Simulation summary

Q: What does PBEsol give for antiperovskite Co3GaN (at the lattice parameters of Cr3GaN)?
A: The DOS near EF (about ±0.2 eV) is 0.639 states/eV per atom, the spin polarization near EF is -29.42 %, the G_VRH is 88.21 GPa, the VRH Young's modulus is 226.6 GPa, the stiffness matrix element C11 is 322.6 GPa and the stiffness matrix element C12 is 101.2 GPa.

Q: What does PBE give for MnFeGe2 in P21 (+1.6% [100] uniaxial strain, lateral dimensions fixed)?
A: The DOS near EF (about ±0.2 eV) is 0.718 states/eV per atom, the spin polarization near EF is -59.23 %, the highest spin magnetic moment among all atomic sites is 2.030 μ_B, the E(ε) − E(0) is 2.522 meV per atom and the stress along the uniaxial loading direction (positive for tension) is 3.660 GPa.

Task: estimate the PBE result for MnFePdNi in Pmmm.
Answer: DOS near EF (about ±0.2 eV) 1.037 states/eV per atom, spin polarization near EF -54.56 % and highest spin magnetic moment among all atomic sites 3.359 μ_B

Q: What does revPBE give for Ni2ZnPb in Fm-3m?
A: The DOS near EF (about ±0.2 eV) is 0.605 states/eV per atom and the average band velocity magnitude at EF is 5.317 10⁵ m/s.